| formula | symmetry | functional | formation energy [eV per atom] |
|---|---|---|---|
| Ba2SrSc4O9 | R-3m | HSE | -3.35 |
| tetragonal As$_2$CuGa$_3$Te$_2$ | P$\bar{4}$m2, no. 115 | LDA | -0.27 |
| trigonal AgF$_6$MgNa | P312, no. 149 | GGA-PBEsol | -2.18 |
| Fe2MnCo5Al4 | I4/mmm | MACE-MPA-0 (machine-learned potential) | -0.34 |
| orthorhombic Al$_2$AsGa$_4$Sb$_5$ | C222, no. 21 | PET-MAD-S 1.6 (machine-learned potential) | 0.08 |
| cubic CuHfInPt | F$\bar{4}$3m, no. 216 | mBEEF | -0.66 |
| orthorhombic AsGa$_3$Sb$_2$ | Cmc2$_1$, no. 36 | r²SCAN | -0.28 |
| tetragonal PVZr | I4/mmm, no. 139 | HSE | -1.31 |